Computed values

| Crystal | Symmetry | System | Method | Remark | Result | measured |
|---|---|---|---|---|---|---|
| Ti6ZnAlC2 | P4/mmm | - | GGA-PBEsol | without LO-TO splitting | highest-frequency Γ mode without LO–TO splitting 720 cm^-1 | - |
| Ti<sub>2</sub>AlN MAX phase | - | -2% (0001) biaxial strain | GGA-PBEsol | - | strain perpendicular to the (0001) plane 1.207 % | - |
| B1-molybdenum mononitride | - | - | GGA-PBEsol | - | heat of formation -0.21 eV per atom | MoN (phase not stated): formation enthalpy -70 kJ/mol, or -0.363 eV/atom |
| Fe<sub>2</sub>Co<sub>3</sub>Ni<sub>3</sub> | #99 | - | EAM (force field) | - | volume 11.2 Å³/atom | - |